First-principles data

At the SevenNet-0 (machine-learned potential) level, TaRuCo₂ (P4/mmm, #123) shows a C44 of 78.50 GPa, a polycrystalline Poisson's ratio ν (Hill average) of 0.376, a polycrystalline longitudinal elastic wave velocity v_l of 4.948 km s⁻¹, a shear sound speed (polycrystalline) of 2.205 km s⁻¹ and a Debye temperature Θ_D from the average sound velocity of 314.6 K.
At the SevenNet-l3i5 (machine-learned potential) level, VCoNiSi6 (I4mm) shows a C44 of 70.31 GPa and a polycrystalline Poisson's ratio ν (Hill average) of 0.397.
According to SevenNet-0 (machine-learned potential), Sc₃GaN₄ (R3̄m, #166) has a C44 of 102.0 GPa, a polycrystalline Poisson's ratio ν (Hill average) of 0.293, a polycrystalline longitudinal elastic wave velocity v_l of 8.395 km s⁻¹, a shear sound speed (polycrystalline) of 4.540 km s⁻¹ and a Debye temperature Θ_D from the average sound velocity of 679.1 K.
At the PET-OMAD-S (machine-learned potential) level, In4GaAlSb6 (P3m1) shows a C44 of 18.42 GPa, a polycrystalline Poisson's ratio ν (Hill average) of 0.290, a calculated Vickers hardness (empirical relation) of 3.229 GPa, a polycrystalline longitudinal elastic wave velocity v_l of 3.637 km s⁻¹, a shear sound speed (polycrystalline) of 1.980 km s⁻¹ and a Debye temperature Θ_D from the average sound velocity of 205.8 K.
According to MACE-MPA-0 (machine-learned potential), CrNbN₂ (P4/mmm, #123) has a C44 of 22.84 GPa and a polycrystalline Poisson's ratio ν (Hill average) of 0.386.
According to vdW-DF-cx, SrMgGe (F4̄3m, #216) (lattice parameters set to CaMgGe values) has a C44 of 15.82 GPa, a polycrystalline Poisson's ratio ν (Hill average) of 0.315, a polycrystalline longitudinal elastic wave velocity v_l of 4.671 km s⁻¹, a shear sound speed (polycrystalline) of 2.429 km s⁻¹ and a Debye temperature Θ_D from the average sound velocity of 274.1 K.
At the PET-OMat-S (machine-learned potential) level, wurtzite InP (P63mc) shows a C44 of 26.95 GPa, a polycrystalline Poisson's ratio ν (Hill average) of 0.269, a calculated Vickers hardness (empirical relation) of 4.743 GPa, a polycrystalline longitudinal elastic wave velocity v_l of 4.660 km s⁻¹, a shear sound speed (polycrystalline) of 2.620 km s⁻¹ and a Debye temperature Θ_D from the average sound velocity of 291.3 K. In experiments on InP (F-43m), the Poisson's ratio is 0.36, the Vickers hardness is 530 kgf/mm² (single crystal), the transverse speed of sound is 3.1 km/s and the Debye temperature is 425 K (quoted as acoustic-phonon Debye temperature, approximate). In experiments on InP (zincblende, F-43m), the longitudinal speed of sound is 5.13 km/s (300 K).
According to PBE+D3(BJ), AlBNSb (P6̄m2, #187) has a C44 of 15.88 GPa.
According to PET-MAD-S 1.6+D3(BJ) (machine-learned potential), HgMgSeTe (R3m, #160) has a C44 of 13.70 GPa, a polycrystalline Poisson's ratio ν (Hill average) of 0.351, a polycrystalline longitudinal elastic wave velocity v_l of 3.263 km s⁻¹, a shear sound speed (polycrystalline) of 1.562 km s⁻¹ and a Debye temperature Θ_D from the average sound velocity of 167.3 K.
At the DFT (r2SCAN) level, fluorite TiO2 (Fm-3m) shows a C44 of 36.35 GPa and a polycrystalline Poisson's ratio ν (Hill average) of 0.344. When TiO2 (phase not stated) is measured, the Poisson's ratio is 0.27.
According to SevenNet-l3i5+D3(BJ) (machine-learned potential), In3GaSe3S (P3m1) has a C44 of 6.71 GPa.
At the DFT-LDA level, Al (Fm-3m) shows a C44 of 38.01 GPa. In experiments on Al (Fm-3m), the C44 is 28.2 GPa (300 K).
At the PET-OMat-S (machine-learned potential) level, HfWN₂ (P6̄, #174) shows a C44 of 163.8 GPa, a polycrystalline Poisson's ratio ν (Hill average) of 0.281, a polycrystalline longitudinal elastic wave velocity v_l of 5.895 km s⁻¹, a shear sound speed (polycrystalline) of 3.256 km s⁻¹ and a Debye temperature Θ_D from the average sound velocity of 475.9 K.
At the AM05 level, PdAu (Pm3̄m, #221) shows a C44 of 102.8 GPa and a polycrystalline Poisson's ratio ν (Hill average) of 0.400.
According to PET-MAD-S 1.6 (machine-learned potential), ScGa3Al2N6 (P3m1) has a C44 of 56.92 GPa.
At the SevenNet-l3i5 (machine-learned potential) level, BiGaO₃ (P6₃/mmc, #194) shows a C44 of 81.48 GPa, a polycrystalline Poisson's ratio ν (Hill average) of 0.363, a polycrystalline longitudinal elastic wave velocity v_l of 5.161 km s⁻¹, a shear sound speed (polycrystalline) of 2.392 km s⁻¹ and a Debye temperature Θ_D from the average sound velocity of 333.8 K.